First-principles data

Within r²SCAN, wurtzite GaN with Y on 25% of the cation sites (stress-free, one quasi-random Ga36Y12N48 cell) (remark: not checked against measurements) is found to have an electromechanical coupling coefficient k_t² of 7.7 %.
Within GGA-PBEsol, zinc- and silicon-codoped wurtzite AlN, with 8.33% and 8.33% of cation sites occupied, respectively ((0001) film at -3% biaxial strain, one quasi-random Al40Zn4Si4N48 cell) (remark: the same calculation in r2SCAN+rVV10 missed its lab check) is found to have an electromechanical coupling coefficient k_t² of 2.5 %.